First-principles data

[ωB97M-V//r2SCAN+rVV10] H-covered Si(100)-(2×1) at 1 ML (one H per dimer atom), reaction Si-H* + Hf(OMe)4 → Si-Hf(OMe)3* + MeOH (ligand exchange on a hydrogen-ended surface), cell cross-section 1.18 nm² parallel to the surface (remark: not checked against measurements): adsorption energy before reaction (negative if bound) = -0.57 eV, reaction energy (from the separated reactants to the separated products) = 0.74 eV, reaction energy (from the separated reactants to the adsorbed products, before desorption) = -0.10 eV, desorption energy of the gaseous product = 0.84 eV
[HSE06-D3(BJ)//r2SCAN+rVV10] (101)-oriented α-cristobalite SiO2 with 4.9 single surface silanol groups per square nanometer, etch step (*O)2SiF2 + CH2F2(g) → (*O)SiF3 + *OCH2F (CH2F2 breaking the Si-O back bond; once the site has reacted with 1 HF), computational cell spanning 1.63 nm² in the surface plane (remark: not checked against measurements): adsorption energy before reaction (negative if bound) = -0.30 eV, reaction energy (from the separated reactants to the product) = 0.00 eV, reaction energy (from the separated reactants to the product, at the best site found) = -0.14 eV
[HSE06-D3(BJ)//r2SCAN+rVV10] Si(001)-(2×1):H with one Ge atom in the nearest like top-layer position not directly bonded to the reaction site, which is itself not part of the H coverage, reaction Ge2H6(g) → GeH3* + GeH3* (dissociative adsorption) at the two atoms of one dimer (bare Si and bare Si), cell cross-section 2.36 nm² parallel to the surface (remark: not checked against measurements): adsorption energy before reaction (negative if bound) = -0.72 eV, reaction energy (from the separated reactants to the product) = -2.89 eV